First-principles data

tetragonal Ca1 Ir2 Zn9 in I4$_1$/amd, tetragonal / r²SCAN / interband imaginary permittivity ε″ at 3 eV 12 / interband imaginary permittivity ε″ at 5 eV 5.1
tetragonal B2 Ca1 Fe1 Ru1 in I-4m2, tetragonal / r²SCAN / E$_f$ -0.3 eV per atom
monoclinic C$_9$H$_{11}$Cl$_2$NO$_2$ in C2/m, monoclinic / HSE06 / theoretical energy gap 6.2 eV
monoclinic Na3 Ni2 O6 Os1 in C2/m, monoclinic / r2SCAN+U / average Na Bader charge 0.87 e / average Ni Bader charge 1.28 e / average Os Bader charge 2.28 e / average O Bader charge -1.24 e